DFT results

[r2SCAN+rVV10, from the optical spectrum] MgHf3S6 [C2/m]: plasma energy of the free electrons = 3.91 eV
[r2SCAN, from the optical spectrum] Sc3S4 [I4/mmm]: plasma energy of the free electrons = 3.65 eV
[r2SCAN, from the optical spectrum] Dy3NiGe2 [Pnma]: plasma energy of the free electrons = 1.44 eV
[r2SCAN, from the optical spectrum] Sc2Mg3Ga6Al9 [R-3m]: plasma energy of the free electrons = 4.85 eV
[r2SCAN, from the optical spectrum] RbBa3Ca12Nb16O48 [Pmmm]: plasma energy of the free electrons = 4.15 eV
[r2SCAN, from the optical spectrum] Ti5Ta3N9 [P1]: plasma energy of the free electrons = 4.78 eV
[r2SCAN, from the optical spectrum] MgIr2O6 [P321]: plasma energy of the free electrons = 0.97 eV
[r2SCAN+rVV10, from the optical spectrum] KLiBa2Ag2Po2Te4 [Pmmn]: plasma energy of the free electrons = 2.97 eV
[r2SCAN, from the optical spectrum] TiOF (titanium(III) oxyfluoride) [P4/mmm]: plasma energy of the free electrons = 4.86 eV
[r2SCAN, from the optical spectrum] ScZr3Ru4 [Im-3m], wavelength: 1550, thickness: 10: plasma energy of the free electrons = 5.26 eV
[r2SCAN, from the optical spectrum] Cu3MgS8 [R-3]: plasma energy of the free electrons = 3.23 eV
[r2SCAN, from the optical spectrum] Ni3GeSi5 [P3m1]: plasma energy of the free electrons = 5.34 eV
[r2SCAN, from the optical spectrum] LaCI [C2/m]: plasma energy of the free electrons = 2.23 eV
[PBEsol, from the optical spectrum] Ni2Ir2Pt [I4/mmm], wavelength: 633, thickness: 10: plasma energy of the free electrons = 5.90 eV
[r2SCAN, from the optical spectrum] Cs2LiCu5Se6 [Pmn21]: plasma energy of the free electrons = 2.05 eV
[r2SCAN, from the optical spectrum] Ho8Bi3O8Te [P-3m1]: plasma energy of the free electrons = 3.56 eV
[r2SCAN, from the optical spectrum] LaY3BiTe3 [Pm-3m]: plasma energy of the free electrons = 4.59 eV
[r2SCAN+rVV10, from the optical spectrum] K2AgAu2 [Imm2]: plasma energy of the free electrons = 4.13 eV
[r2SCAN, from the optical spectrum] MgHf2ZrN4 [P4/mmm]: plasma energy of the free electrons = 6.57 eV
[r2SCAN+rVV10, from the optical spectrum] LiMg4Pd4GeSb3 [Pmm2]: plasma energy of the free electrons = 4.59 eV
[r2SCAN, from the optical spectrum] MgZr2S4 [Fd-3m]: plasma energy of the free electrons = 3.20 eV
[r2SCAN, from the optical spectrum] Li2BaY2Sc2Te6 [R-3m]: plasma energy of the free electrons = 2.64 eV
[r2SCAN+D4, from the optical spectrum] Y5ZrN4F4 [P2/m]: plasma energy of the free electrons = 3.89 eV
[r2SCAN, from the optical spectrum] MgZr2N3 [C2/c]: plasma energy of the free electrons = 4.87 eV